Simulation summary

Q: What does GGA-PBEsol give for wurtzite Al0.67Sc0.33N:Zn (12.5% of cation sites) with compensating N vacancies (4.17% of N sites) (fully relaxed Al26Sc16Zn6N46 supercell, one special quasi-random structure) (remark: the same calculation in r2SCAN+rVV10 missed its lab check)?
A: The ε_xx^∞ (x ⊥ c) is 5.75 and the high-frequency dielectric constant parallel to the c axis is 6.23.

Q: What does r²SCAN give for Ga-substituted wurtzite Al0.67Sc0.33N (8.33% cation-site substitution) ((0001) film, ε_xx = ε_yy = +2%, single SQS cell (Al28Sc16Ga4N48)) (remark: the same calculation in r2SCAN+rVV10 missed its lab check)?
A: The ε_xx^∞ (x ⊥ c) is 5.10 and the high-frequency dielectric constant parallel to the c axis is 5.37.

Q: What does GGA-PBEsol give for wurtzite GaN co-doped with Ca (33.3% of cation sites) and Ta (16.7% of cation sites) (fully relaxed Ga24Ca16Ta8N48 supercell, one special quasi-random structure) (remark: the same calculation in r2SCAN+rVV10 missed its lab check)?
A: The ε_xx^∞ (x ⊥ c) is 6.40 and the high-frequency dielectric constant parallel to the c axis is 6.52.

Task: estimate the GGA-PBEsol result for wurtzite GaN with Zn on 8.33% of the cation sites and Ge on 8.33% of the cation sites (stress-free, one quasi-random Ga40Zn4Ge4N48 cell) (remark: the same calculation in r2SCAN+rVV10 missed its lab check).
Answer: ε_xx^∞ (x ⊥ c) 6.03 and high-frequency dielectric constant parallel to the c axis 6.26

Task: estimate the DFT-LDA result for wurtzite AlN co-doped with Mg (8.33% of cation sites) and Hf (8.33% of cation sites) ((0001) film, ε_xx = ε_yy = 0%, single SQS cell (Al40Mg4Hf4N48)) (remark: the same calculation in r2SCAN+rVV10 missed its lab check).
Answer: ε_xx^∞ (x ⊥ c) 4.80 and high-frequency dielectric constant parallel to the c axis 5.10

Q: What does HSE give for layer-ordered wurtzite AlN with B on 8.33% of cation sites, all in every second (0001) cation layer (variable-cell relaxation to zero stress, Al44B4N48 supercell) (remark: the same calculation in r2SCAN+rVV10 missed its lab check)?
A: The ε_xx^∞ (x ⊥ c) is 4.20 and the high-frequency dielectric constant parallel to the c axis is 4.37.

Q: What does r²SCAN give for wurtzite AlN co-doped with Zn (8.33% of cation sites) and V (4.17% of cation sites) (fully relaxed Al42Zn4V2N48 supercell, one special quasi-random structure) (remark: the same calculation in r2SCAN+rVV10 missed its lab check)?
A: The ε_xx^∞ (x ⊥ c) is 4.65 and the high-frequency dielectric constant parallel to the c axis is 4.86.

Q: What does GGA-PBEsol give for wurtzite AlN co-doped with Mg (8.33% of cation sites) and Zr (8.33% of cation sites) (fully relaxed Al40Mg4Zr4N48 supercell, one special quasi-random structure) (remark: the same calculation in r2SCAN+rVV10 missed its lab check)?
A: The ε_xx^∞ (x ⊥ c) is 4.98 and the high-frequency dielectric constant parallel to the c axis is 5.28.

Task: estimate the GGA-PBEsol result for wurtzite AlN co-doped with Ga (8.33% of cation sites) and La (8.33% of cation sites) (fully relaxed Al40Ga4La4N48 supercell, one special quasi-random structure) (remark: the same calculation in r2SCAN+rVV10 missed its lab check).
Answer: ε_xx^∞ (x ⊥ c) 5.26 and high-frequency dielectric constant parallel to the c axis 5.38

Q: What does r²SCAN give for Gd-substituted wurtzite GaN (16.7% cation-site substitution) ((0001) film, ε_xx = ε_yy = +1%, single SQS cell (Ga40Gd8N48)) (remark: the same calculation in r2SCAN+rVV10 missed its lab check)?
A: The ε_xx^∞ (x ⊥ c) is 5.94 and the high-frequency dielectric constant parallel to the c axis is 5.98.

Q: What does r2SCAN+rVV10 give for wurtzite AlN co-doped with Ca (12.5% of cation sites) and Ti (12.5% of cation sites) (fully relaxed Al36Ca6Ti6N48 supercell, one special quasi-random structure) (remark: this method missed its lab check)?
A: The ε_xx^∞ (x ⊥ c) is 4.94 and the high-frequency dielectric constant parallel to the c axis is 5.20.

Task: estimate the GGA-PBEsol result for w-AlN with 8.33% Y on the cation sublattice, ordered as complete columns parallel to c (variable-cell relaxation to zero stress, Al44Y4N48 supercell) (remark: the same calculation in r2SCAN+rVV10 missed its lab check).
Answer: ε_xx^∞ (x ⊥ c) 4.87 and high-frequency dielectric constant parallel to the c axis 4.98

Q: What does r²SCAN give for wurtzite GaN co-doped with Ca (4.17% of cation sites) and Zr (4.17% of cation sites) (fully relaxed Ga44Ca2Zr2N48 supercell, one special quasi-random structure) (remark: the same calculation in r2SCAN+rVV10 missed its lab check)?
A: The ε_xx^∞ (x ⊥ c) is 5.54 and the high-frequency dielectric constant parallel to the c axis is 5.71.

Q: What does HSE give for Y-substituted wurtzite Al0.83Sc0.17N (4.17% cation-site substitution) (fully relaxed Al38Sc8Y2N48 supercell, one special quasi-random structure) (remark: the same calculation in r2SCAN+rVV10 missed its lab check)?
A: The ε_xx^∞ (x ⊥ c) is 4.56 and the high-frequency dielectric constant parallel to the c axis is 4.72.

Q: What does r²SCAN give for wurtzite GaN with Ca on 8.33% of the cation sites and Zr on 8.33% of the cation sites (stress-free, one quasi-random Ga40Ca4Zr4N48 cell) (remark: the same calculation in r2SCAN+rVV10 missed its lab check)?
A: The ε_xx^∞ (x ⊥ c) is 5.72 and the high-frequency dielectric constant parallel to the c axis is 5.89.

Task: estimate the r²SCAN result for wurtzite Al0.75Sc0.25N co-doped with Zn (2.08% of cation sites) and Hf (2.08% of cation sites) (fully relaxed Al34Sc12HfZnN48 supercell, one special quasi-random structure) (remark: the same calculation in r2SCAN+rVV10 missed its lab check).
Answer: ε_xx^∞ (x ⊥ c) 4.87 and high-frequency dielectric constant parallel to the c axis 5.08